[r²SCAN] monoclinic InGeI2Br (#8): mean distance from Ge to its nearest neighbour = 2.647 Å